{"formula": "polar orthorhombic (Pca21) Hf0.5Zr0.5O2 with Mg on 3.12% of the cation sites and compensating vacancies on 1.56% of the O sites", "case": "(111) film at -3% biaxial strain, one quasi-random Zr16Hf15MgO63 cell, uniform polarization reversal with oxygen crossing the cation planes, through Pbcm", "xc": "r2SCAN", "remark": "the same calculation in r2SCAN+rVV10 missed its lab check; real films switch at far lower fields", "forward-switching intrinsic Ec, from the steepest gradient of the energy–polarization path [MV/cm]": 14.8, "Ec,int from the path's maximum slope, backward direction [MV/cm]": 15.6}
{"formula": "wurtzite GaN with Mg on 33.3% of the cation sites and Nb on 16.7% of the cation sites", "case": "stress-free, one quasi-random Ga24Mg16Nb8N48 cell, uniform polarization reversal through the layered hexagonal structure", "xc": "PBEsol", "remark": "the same calculation in r2SCAN+rVV10 missed its lab check; real films switch at far lower fields", "forward-switching intrinsic Ec, from the steepest gradient of the energy–polarization path [MV/cm]": 11.1, "Ec,int from the path's maximum slope, backward direction [MV/cm]": 13.7}
{"formula": "Gd,Ce-codoped polar orthorhombic (Pca2_1) HfO2 with Gd on 6.25% and Ce on 3.12% of the cation sites and compensating vacancies on 1.56% of the O sites", "case": "fully relaxed, one Hf29Gd2CeO63 SQS, uniform switching through the tetragonal P4_2/nmc structure", "xc": "r²SCAN+rVV10", "remark": "this method missed its lab check; real films switch at far lower fields", "forward-switching intrinsic Ec, from the steepest gradient of the energy–polarization path [MV/cm]": 14.2, "Ec,int from the path's maximum slope, backward direction [MV/cm]": 10.3}
{"formula": "wurtzite AlN alloyed with Ca and Si at 8.33% and 8.33% of the cation sites, respectively", "case": "film orientation (0001), biaxial strain -2%, one Al40Ca4Si4N48 SQS, switching path: uniform, via layered hexagonal", "xc": "LDA", "remark": "the same calculation in r2SCAN+rVV10 missed its lab check; real films switch at far lower fields", "forward-switching intrinsic Ec, from the steepest gradient of the energy–polarization path [MV/cm]": 47.7, "Ec,int from the path's maximum slope, backward direction [MV/cm]": 49.2}
{"formula": "Lu,Nb-codoped polar orthorhombic HfO2 (Pca2₁) with 3.12% Lu and 3.12% Nb on the cation sites", "case": "zero external stress, one special quasi-random Hf30LuNbO64 cell, domain-wall-free switching with interchange of the spacer and polar layers", "xc": "PBEsol", "remark": "the same calculation in r2SCAN+rVV10 missed its lab check; another path to the same state is lower; real films switch at far lower fields", "forward-switching intrinsic Ec, from the steepest gradient of the energy–polarization path [MV/cm]": 15.6, "Ec,int from the path's maximum slope, backward direction [MV/cm]": 15.8}
{"formula": "HfO2:Ce in the polar orthorhombic phase at 12.5% cation substitution, the dopants filling adjacent (100) cation planes in turn", "case": "uniform switching with interconversion of polar and spacer layers, Hf28Ce4O64 supercell, no external stress", "xc": "LDA", "remark": "the same calculation in r2SCAN+rVV10 missed its lab check; another path to the same state is lower; real films switch at far lower fields", "forward-switching intrinsic Ec, from the steepest gradient of the energy–polarization path [MV/cm]": 19.8, "Ec,int from the path's maximum slope, backward direction [MV/cm]": 19.8}
{"formula": "wurtzite Al0.67Sc0.33N with Lu on 16.7% of the cation sites", "case": "stress-free, one quasi-random Al24Sc16Lu8N48 cell, uniform polarization reversal through the layered hexagonal structure", "xc": "LDA", "remark": "the same calculation in r2SCAN+rVV10 missed its lab check; real films switch at far lower fields", "forward-switching intrinsic Ec, from the steepest gradient of the energy–polarization path [MV/cm]": 5.0, "Ec,int from the path's maximum slope, backward direction [MV/cm]": 5.2}
{"formula": "wz-ZnO with a cation-site Mg concentration of 66.7%", "case": "film orientation (0001), biaxial strain +1%, one Mg32Zn16O48 SQS, switching path: uniform, via layered hexagonal", "xc": "PBEsol", "remark": "the same calculation in r2SCAN+rVV10 missed its lab check; real films switch at far lower fields", "forward-switching intrinsic Ec, from the steepest gradient of the energy–polarization path [MV/cm]": 12.9, "Ec,int from the path's maximum slope, backward direction [MV/cm]": 12.9}
{"formula": "polar orthorhombic (Pca21) ZrO2 with Nb on 12.5% of the cation sites and N on 6.25% of the anion sites", "case": "stress-free, one quasi-random Zr28Nb4O60N4 cell, uniform polarization reversal with the polar and spacer layers swapping roles", "xc": "LDA", "remark": "the same calculation in r2SCAN+rVV10 missed its lab check; real films switch at far lower fields", "forward-switching intrinsic Ec, from the steepest gradient of the energy–polarization path [MV/cm]": 11.2, "Ec,int from the path's maximum slope, backward direction [MV/cm]": 8.6}
{"formula": "w-ZnO with 4.17% Sc and 2.08% compensating vacancies on the cation sublattice", "case": "no applied stress, one quasirandom Zn45Sc2O48 supercell, single-domain homogeneous reversal by way of the h-BN-type structure", "xc": "PBEsol", "remark": "the same calculation in r2SCAN+rVV10 missed its lab check; real films switch at far lower fields", "forward-switching intrinsic Ec, from the steepest gradient of the energy–polarization path [MV/cm]": 14.0, "Ec,int from the path's maximum slope, backward direction [MV/cm]": 15.2}
{"formula": "wurtzite Al0.67Sc0.33N with In on 8.33% of the cation sites", "case": "stress-free, one quasi-random Al28Sc16In4N48 cell, uniform polarization reversal through the layered hexagonal structure", "xc": "r2SCAN", "remark": "the same calculation in r2SCAN+rVV10 missed its lab check; real films switch at far lower fields", "forward-switching intrinsic Ec, from the steepest gradient of the energy–polarization path [MV/cm]": 15.2, "Ec,int from the path's maximum slope, backward direction [MV/cm]": 15.6}
{"formula": "wurtzite Al0.83Sc0.17N with Y on 16.7% of the cation sites", "case": "stress-free, one quasi-random Al32Sc8Y8N48 cell, uniform polarization reversal through the layered hexagonal structure", "xc": "LDA", "remark": "the same calculation in r2SCAN+rVV10 missed its lab check; real films switch at far lower fields", "forward-switching intrinsic Ec, from the steepest gradient of the energy–polarization path [MV/cm]": 14.1, "Ec,int from the path's maximum slope, backward direction [MV/cm]": 16.3}
{"formula": "Ti-substituted Pca2₁ ZrO2, 6.25% of cation sites", "case": "film orientation (111), biaxial strain -1%, one Zr30Ti2O64 SQS, switching path: uniform, via Pbcm, oxygen through the cation planes", "xc": "r²SCAN+rVV10", "remark": "this method missed its lab check; real films switch at far lower fields", "forward-switching intrinsic Ec, from the steepest gradient of the energy–polarization path [MV/cm]": 12.4, "Ec,int from the path's maximum slope, backward direction [MV/cm]": 12.5}
{"formula": "wurtzite AlN alloyed with Ca and Hf at 8.33% and 8.33% of the cation sites, respectively", "case": "no applied stress, one quasirandom Al40Ca4Hf4N48 supercell, single-domain homogeneous reversal by way of the h-BN-type structure", "xc": "r²SCAN+rVV10", "remark": "this method missed its lab check; real films switch at far lower fields", "forward-switching intrinsic Ec, from the steepest gradient of the energy–polarization path [MV/cm]": 24.0, "Ec,int from the path's maximum slope, backward direction [MV/cm]": 22.0}
{"formula": "wz-GaN with a cation-site Yb concentration of 16.7%", "case": "no applied stress, one quasirandom Ga40Yb8N48 supercell, single-domain homogeneous reversal by way of the h-BN-type structure", "xc": "r2SCAN", "remark": "the same calculation in r2SCAN+rVV10 missed its lab check; real films switch at far lower fields", "forward-switching intrinsic Ec, from the steepest gradient of the energy–polarization path [MV/cm]": 30.6, "Ec,int from the path's maximum slope, backward direction [MV/cm]": 30.6}
{"formula": "polar Pca2₁ Hf0.5Zr0.5O2 containing Y on 6.25% of cation sites together with compensating O-site vacancies on 1.56% of O sites", "case": "(111) film, -1% biaxial strain, Hf15Zr15Y2O63 SQS cell, homogeneous polarization switching via the tetragonal phase", "xc": "r²SCAN+rVV10", "remark": "this method missed its lab check; probably an upper bound; real films switch at far lower fields", "forward-switching intrinsic Ec, from the steepest gradient of the energy–polarization path [MV/cm]": 9.9, "Ec,int from the path's maximum slope, backward direction [MV/cm]": 9.0}
{"formula": "polar Pca2₁ ZrO2 containing Nd on 6.25% of cation sites together with compensating O-site vacancies on 1.56% of O sites", "case": "stress-free, single Zr30Nd2O63 special quasirandom structure, collective polarization reversal through the Pbcm intermediate with oxygen crossing the cation planes", "xc": "r2SCAN", "remark": "the same calculation in r2SCAN+rVV10 missed its lab check; real films switch at far lower fields", "forward-switching intrinsic Ec, from the steepest gradient of the energy–polarization path [MV/cm]": 15.1, "Ec,int from the path's maximum slope, backward direction [MV/cm]": 14.6}
{"formula": "Y,Nb-codoped polar orthorhombic Hf0.5Zr0.5O2 (Pca2₁) with 12.5% Y and 12.5% Nb on the cation sites", "case": "fully relaxed, one Hf12Zr12Y4Nb4O64 SQS, uniform switching through the tetragonal P4_2/nmc structure", "xc": "PBEsol", "remark": "the same calculation in r2SCAN+rVV10 missed its lab check; real films switch at far lower fields", "forward-switching intrinsic Ec, from the steepest gradient of the energy–polarization path [MV/cm]": 9.1, "Ec,int from the path's maximum slope, backward direction [MV/cm]": 10.2}
{"formula": "Gd,Ta-codoped polar orthorhombic Hf0.5Zr0.5O2 (Pca2₁) with 3.12% Gd and 3.12% Ta on the cation sites", "case": "fully relaxed, one Hf15Zr15GdTaO64 SQS, uniform switching through the tetragonal P4_2/nmc structure", "xc": "r2SCAN", "remark": "the same calculation in r2SCAN+rVV10 missed its lab check; real films switch at far lower fields", "forward-switching intrinsic Ec, from the steepest gradient of the energy–polarization path [MV/cm]": 13.6, "Ec,int from the path's maximum slope, backward direction [MV/cm]": 13.1}
{"formula": "wurtzite AlN with Mg on 12.5% of the cation sites and Zr on 12.5% of the cation sites", "case": "stress-free, one quasi-random Al36Mg6Zr6N48 cell, uniform polarization reversal through the layered hexagonal structure", "xc": "r²SCAN+rVV10", "remark": "this method missed its lab check; real films switch at far lower fields", "forward-switching intrinsic Ec, from the steepest gradient of the energy–polarization path [MV/cm]": 17.3, "Ec,int from the path's maximum slope, backward direction [MV/cm]": 17.3}
{"formula": "wz-GaN with a cation-site In concentration of 16.7%", "case": "no applied stress, one quasirandom Ga40In8N48 supercell, single-domain homogeneous reversal by way of the h-BN-type structure", "xc": "PBEsol", "remark": "the same calculation in r2SCAN+rVV10 missed its lab check; real films switch at far lower fields", "forward-switching intrinsic Ec, from the steepest gradient of the energy–polarization path [MV/cm]": 37.0, "Ec,int from the path's maximum slope, backward direction [MV/cm]": 37.0}
{"formula": "Lu,Ta-codoped polar orthorhombic ZrO2 (Pca2₁) with 3.12% Lu and 3.12% Ta on the cation sites", "case": "zero external stress, one special quasi-random Zr30LuTaO64 cell, domain-wall-free switching with interchange of the spacer and polar layers", "xc": "r2SCAN", "remark": "the same calculation in r2SCAN+rVV10 missed its lab check; another path to the same state is lower; real films switch at far lower fields", "forward-switching intrinsic Ec, from the steepest gradient of the energy–polarization path [MV/cm]": 12.3, "Ec,int from the path's maximum slope, backward direction [MV/cm]": 12.5}
{"formula": "polar Pca2₁ ZrO2 containing Ba on 3.12% of cation sites together with compensating O-site vacancies on 1.56% of O sites", "case": "film orientation (111), biaxial strain -1%, one Zr31BaO63 SQS, switching path: uniform, via Pbcm, oxygen through the cation planes", "xc": "LDA", "remark": "the same calculation in r2SCAN+rVV10 missed its lab check; real films switch at far lower fields", "forward-switching intrinsic Ec, from the steepest gradient of the energy–polarization path [MV/cm]": 16.7, "Ec,int from the path's maximum slope, backward direction [MV/cm]": 15.5}
{"formula": "wz-Ga0.75Sc0.25N with a cation-site B concentration of 8.33%", "case": "no applied stress, one quasirandom Ga32Sc12B4N48 supercell, single-domain homogeneous reversal by way of the h-BN-type structure", "xc": "PBEsol", "remark": "the same calculation in r2SCAN+rVV10 missed its lab check; real films switch at far lower fields", "forward-switching intrinsic Ec, from the steepest gradient of the energy–polarization path [MV/cm]": 22.5, "Ec,int from the path's maximum slope, backward direction [MV/cm]": 26.6}
{"formula": "Gd,Ta-codoped polar orthorhombic Hf0.5Zr0.5O2 (Pca2₁) with 6.25% Gd and 6.25% Ta on the cation sites", "case": "fully relaxed, one Hf14Zr14Gd2Ta2O64 SQS, uniform switching through the tetragonal P4_2/nmc structure", "xc": "r2SCAN", "remark": "the same calculation in r2SCAN+rVV10 missed its lab check; probably an upper bound; real films switch at far lower fields", "forward-switching intrinsic Ec, from the steepest gradient of the energy–polarization path [MV/cm]": 14.1, "Ec,int from the path's maximum slope, backward direction [MV/cm]": 10.3}
{"formula": "polar Pca2₁ HfO2 containing Sr on 3.12% of cation sites together with compensating O-site vacancies on 1.56% of O sites", "case": "film orientation (001), biaxial strain -3%, one Hf31SrO63 SQS, switching path: uniform, polar ↔ spacer layer swap", "xc": "r2SCAN", "remark": "the same calculation in r2SCAN+rVV10 missed its lab check; real films switch at far lower fields", "forward-switching intrinsic Ec, from the steepest gradient of the energy–polarization path [MV/cm]": 16.7, "Ec,int from the path's maximum slope, backward direction [MV/cm]": 15.5}
{"formula": "polar orthorhombic (Pca21) HfO2 with Al on 6.25% of the cation sites, Ce on 3.12% of the cation sites and compensating vacancies on 1.56% of the O sites", "case": "stress-free, one quasi-random Hf29Al2CeO63 cell, uniform polarization reversal through the tetragonal structure", "xc": "PBEsol", "remark": "the same calculation in r2SCAN+rVV10 missed its lab check; the tetragonal structure is distorted; real films switch at far lower fields", "forward-switching intrinsic Ec, from the steepest gradient of the energy–polarization path [MV/cm]": 12.9, "Ec,int from the path's maximum slope, backward direction [MV/cm]": 10.8}
{"formula": "polar Pca2₁ Hf0.5Zr0.5O2 containing Dy on 6.25% of cation sites together with compensating O-site vacancies on 1.56% of O sites", "case": "stress-free, single Hf15Zr15Dy2O63 special quasirandom structure, collective polarization reversal through the Pbcm intermediate with oxygen crossing the cation planes", "xc": "r²SCAN+rVV10", "remark": "this method missed its lab check; real films switch at far lower fields", "forward-switching intrinsic Ec, from the steepest gradient of the energy–polarization path [MV/cm]": 17.2, "Ec,int from the path's maximum slope, backward direction [MV/cm]": 16.0}
{"formula": "polar Pca2₁ ZrO2 containing Be on 3.12% of cation sites together with compensating O-site vacancies on 1.56% of O sites", "case": "zero external stress, one special quasi-random Zr31BeO63 cell, domain-wall-free switching with interchange of the spacer and polar layers", "xc": "PBEsol", "remark": "the same calculation in r2SCAN+rVV10 missed its lab check; real films switch at far lower fields", "forward-switching intrinsic Ec, from the steepest gradient of the energy–polarization path [MV/cm]": 7.1, "Ec,int from the path's maximum slope, backward direction [MV/cm]": 8.3}
{"formula": "polar orthorhombic (Pca21) HfO2 with Sn on 6.25% of the cation sites and uncompensated vacancies on 3.12% of the O sites", "case": "stress-free, one quasi-random Hf30Sn2O62 cell, uniform polarization reversal through the tetragonal structure", "xc": "r²SCAN+rVV10", "remark": "this method missed its lab check; the tetragonal structure is distorted; real films switch at far lower fields", "forward-switching intrinsic Ec, from the steepest gradient of the energy–polarization path [MV/cm]": 15.4, "Ec,int from the path's maximum slope, backward direction [MV/cm]": 10.0}
{"formula": "Hf0.5Zr0.5O2:Sn (polar orthorhombic, Pca2_1) with Sn on 6.25% of cation sites and 1.56% of O sites vacant, the vacancies uncompensated", "case": "stress-free, single Hf15Zr15Sn2O63 special quasirandom structure, collective polarization reversal through the Pbcm intermediate with oxygen crossing the cation planes", "xc": "r²SCAN+rVV10", "remark": "this method missed its lab check; real films switch at far lower fields", "forward-switching intrinsic Ec, from the steepest gradient of the energy–polarization path [MV/cm]": 14.2, "Ec,int from the path's maximum slope, backward direction [MV/cm]": 14.1}
{"formula": "polar orthorhombic (Pca21) HfO2 with Co on 6.25% of the cation sites and compensating vacancies on 3.12% of the O sites", "case": "stress-free, one quasi-random Hf30Co2O62 cell, uniform polarization reversal with the polar and spacer layers swapping roles", "xc": "PBEsol", "remark": "the same calculation in r2SCAN+rVV10 missed its lab check; real films switch at far lower fields", "forward-switching intrinsic Ec, from the steepest gradient of the energy–polarization path [MV/cm]": 12.9, "Ec,int from the path's maximum slope, backward direction [MV/cm]": 8.4}